1. gaseous IrCp(CO)(CNMe), name: carbonyl(cyclopentadienyl)(methyl isocyanide)iridium: G0W0@ωB97X-D3(BJ)//ωB97X-D3(BJ) (remark: not checked against measurements) vertical ionization energy from occupied level 19 (counted from the HOMO, degenerate levels as one) 24.7 eV, vertical ionization energy from occupied level 20 (counted from the HOMO, degenerate levels as one) 27.1 eV, vertical ionization energy from occupied level 21 (counted from the HOMO, degenerate levels as one) 29.5 eV, vertical ionization energy from occupied level 22 (counted from the HOMO, degenerate levels as one) 33.1 eV
2. gaseous Ru(CO)2(PMe3), name: dicarbonyl(trimethylphosphine)ruthenium: G0W0@ωB97X-D3(BJ)//ωB97X-D3(BJ) (remark: not checked against measurements) vertical ionization energy from occupied level 19 (counted from the HOMO, degenerate levels as one) 18.0 eV, vertical ionization energy from occupied level 20 (counted from the HOMO, degenerate levels as one) 18.4 eV, vertical ionization energy from occupied level 21 (counted from the HOMO, degenerate levels as one) 23.0 eV, vertical ionization energy from occupied level 22 (counted from the HOMO, degenerate levels as one) 24.8 eV, vertical ionization energy from occupied level 23 (counted from the HOMO, degenerate levels as one) 32.9 eV, vertical ionization energy from occupied level 24 (counted from the HOMO, degenerate levels as one) 33.6 eV